First-principles data

When AuPd2As (space group Cmcm) is calculated with r²SCAN, the V/N is 16.2 A^3/atom. We ran r²SCAN on Al7Fe5Sc6 (space group P6_3/mcm) and found that its V/N is 16.5 A^3/atom. We ran r²SCAN on SrAl2Se4O12 (space group P-1) and found that its V/N is 13.3 A^3/atom. When Y11Al2Ge8 (space group I4/mmm) is calculated with r²SCAN, the V/N is 23.6 A^3/atom. We ran r²SCAN on Sc4MgSe5 (space group I4/m) and found that its V/N is 20.4 A^3/atom. We ran r2SCAN+rVV10 on NbCsS6 (space group Cc) and found that its V/N is 26.7 A^3/atom. We ran r2SCAN+U on Pu2CuCaO8 (space group Cmmm) and found that its V/N is 13.2 A^3/atom. When Eu(SeO3)Br (space group Pnma) is calculated with r²SCAN, the V/N is 20.3 A^3/atom. When Bi4Ni4Ti3 (space group I-42m) is calculated with r²SCAN, the V/N is 19.6 A^3/atom. We ran r2SCAN+rVV10 on Ag2KCs3Sb2 (space group Pm) and found that its V/N is 39.1 A^3/atom. When AcBN2 (space group P-1) is calculated with r²SCAN, the V/N is 14.0 A^3/atom. We ran r²SCAN on Al3Cu2NiZr3 (space group P-62m) and found that its V/N is 16.3 A^3/atom. When Nb2CuTe4 (space group C2/m) is calculated with r²SCAN, the V/N is 23.9 A^3/atom. When Al3Zr2Sc (space group Imma) is calculated with r²SCAN, the V/N is 19.2 A^3/atom. We ran r2SCAN+U on SnPa2CoO8 (space group Cmmm) and found that its V/N is 13.5 A^3/atom. We ran r²SCAN on TiSrF6 (space group R-3m) and found that its V/N is 12.9 A^3/atom.